r²SCAN run on MgNiH₃ [Pm3̄m] finished: E_f = -0.19 eV atom⁻¹
r²SCAN run on BaGa₂TiO₆ [C2/c] finished: E_f = -2.70 eV atom⁻¹
r²SCAN run on calcium carbide [R3̄m] finished: E_f = 0.17 eV atom⁻¹; vs experiment: CaC2 (α): formation enthalpy -62.8 kJ/mol (298 K)
r²SCAN run on Cs3Hg2SnBi [P21/m] finished: E_f = -0.36 eV atom⁻¹
r2SCAN+U run on GdMoO₃ [Pnma] finished: E_f = -2.92 eV atom⁻¹
r2SCAN+rVV10 run on Pt₃Se₂ [P3̄m1] finished: E_f = -0.12 eV atom⁻¹
r²SCAN run on K₂HfO₃ [Pnma] finished: E_f = -2.72 eV atom⁻¹
r2SCAN+rVV10 run on MoAu3P2 [P21] finished: E_f = -0.22 eV atom⁻¹